First-principles data

When the (10-10) face of Al1 Au1 Ni1 Zr1 (P-3m1, #164) (7.4 Å film) is calculated with WC, the near-Fermi-level density of states (DOS, window half-width ≈ 0.2 eV) is 0.713 states/eV per atom.
When a slab model of the (10-10) surface of Ba1 Ga5 (about 8 Å thick, with Al for the outermost Ga) is calculated with PBEsol (remark: doubtful), the near-Fermi-level density of states (DOS, window half-width ≈ 0.2 eV) is 0.307 states/eV per atom.
When the (110) face of In3 Te1 (P4/mmm, #123) (11.1 Å film) is calculated with r²SCAN+SOC (remark: doubtful), the near-Fermi-level density of states (DOS, window half-width ≈ 0.2 eV) is 0.333 states/eV per atom.
We ran r²SCAN+rVV10 on Mg6Ir2Ag (P-3m1) and found that its near-Fermi-level density of states (DOS, window half-width ≈ 0.2 eV) is 0.406 states/eV per atom.
When Zr3PtCu2Al3 (P-62m) is calculated with r²SCAN+SOC, the near-Fermi-level density of states (DOS, window half-width ≈ 0.2 eV) is 0.442 states/eV per atom.
When the (001) face of C1 O2 Ti6 (Pnnm, #58) (4.4 Å film) is calculated with r²SCAN+D3(BJ)-ATM, the near-Fermi-level density of states (DOS, window half-width ≈ 0.2 eV) is 0.765 states/eV per atom.
When the (110) face of Au1 Ca2 Sr1 (P4mm, #99) (8.0 Å film) is calculated with LDA, the near-Fermi-level density of states (DOS, window half-width ≈ 0.2 eV) is 0.827 states/eV per atom.
When the (100) face of Sn1 Zr2 (Pnma, #62) (8.9 Å film) is calculated with r²SCAN, the near-Fermi-level density of states (DOS, window half-width ≈ 0.2 eV) is 1.143 states/eV per atom.
We ran HSE12s on the (001) face of Al5 P1 Ru6 (Immm, #71) (6.3 Å film) and found that its near-Fermi-level density of states (DOS, window half-width ≈ 0.2 eV) is 0.389 states/eV per atom.
We ran SG4 on the (100) face of Ag4 Pt5 (I4/mmm, #139) (8.5 Å film) and found that its near-Fermi-level density of states (DOS, window half-width ≈ 0.2 eV) is 1.021 states/eV per atom.
We ran r²SCAN on the (10-10) face of Ni1 Sn1 (P6_3/mmc, #194) (13.6 Å film) and found that its near-Fermi-level density of states (DOS, window half-width ≈ 0.2 eV) is 0.533 states/eV per atom.
When the (001) face of Al1 Ca1 Ga2 (Pnma, #62) (11.2 Å film) is calculated with PBEsol, the near-Fermi-level density of states (DOS, window half-width ≈ 0.2 eV) is 0.321 states/eV per atom.